First-principles data

Hf adatom on free-standing monolayer 2H-MoS2 by HSE (remark: the same atoms are lower as another defect; not checked against measurements) => formation energy when neutral (from hcp Hf) 3.73 eV
Te_Se defect in a free-standing 2H-WSe2 monolayer by rev-vdW-DF2 (remark: a lower bound, as the guest's own compounds aren't counted; not checked against measurements) => formation energy when neutral (W-rich, with Te from solid Te) 0.09 eV, formation energy when neutral (Se-rich, with Te from solid Te) 0.83 eV